Simulation summary

Crystal  Case  Functional  Remark  Oxygen-17 quadrupolar coupling C_Q [MHz]
InGaZnO4 (amorphous)  O atom (bonded to 3 In and 1 Zn; 2.75 Å from the defect) at an O vacancy holding two H (charge 0; as two H on metals; the missing O was bonded to 3 In and 1 Ga; nearest metals Ga at 1.7 Å, In at 2.1 Å, In at 2.3 Å, In at 2.6 Å and Zn at 3.4 Å)  LAK on r²SCAN geometries  such values missed their lab check; a learned potential made the glass  3.31
a-In–Ga–Zn–O with cation ratio In:Ga:Zn = 2:1:1  O atom (bonded to 1 In and 2 Ga; 2.91 Å from the defect) at interstitial H (charge -1; as a hydroxyl; nearest metals In at 2.8 Å, In at 2.8 Å, In at 2.9 Å, In at 3.0 Å and In at 3.1 Å)  LAK on r²SCAN geometries  such values missed their lab check; a learned potential made the glass; it may ionize in a larger cell; metals trap two of the electrons, and in HSE06 such forms are almost never as stable as charge +1; includes a lasting rearrangement of the glass  4.53